Computed values

Crystal; Symmetry; System; Method; Remark; Total spin moment ms of the cell [Bohr magnetons]; Largest atomic spin magnetic moment [Bohr magnetons]
LaFAt₂; R3m; substitutional Te impurity at the At site (TeAt) (site 1 of 2), 1 in every 14 substituted; r2SCAN; -; 1; 0.517
fergusonite yttrium orthotantalate; C2/c; substitutional Sn impurity at the Ta site (SnTa), 1 in every 4 substituted; PBEsol; -; 1; 0.208
chalcopyrite zinc tin diphosphide; I4̄2d; substitutional W impurity at the Sn site (WSn), 1 in every 8 substituted; AM05; -; 1.926; 1.026
Ba₂LaNbO₆; R3̄; substitutional Mo impurity at the Nb site (MoNb), 1 in every 4 substituted; WC; -; 1; 0.642
Cd₅HgS₃Se₃; P3m1; substitutional Mn impurity at the Cd site (MnCd) (site 1 of 5), 1 in every 15 substituted; N12; -; 4.999; 4.195
GaAl₃As₄; P3m1; substitutional Sn impurity at the Ga site (SnGa) (site 2 of 2), Sn doping level: 25%; r2SCAN; doubtful: the moment doesn't fit the electron count, so bands are partly filled on this k-mesh; 0.714; 0.157
Li4HgP2; R-3m; Mn substituting for Li (6-fold site), 1 in 16; LDA; -; 4.067; 3.534
PbZr3O7; P21/m; N substituting for O (site 6 of 7), 1 in 28; PBEsol; doubtful: the moment doesn't fit the electron count, so bands are partly filled on this k-mesh; 0.556; 0.060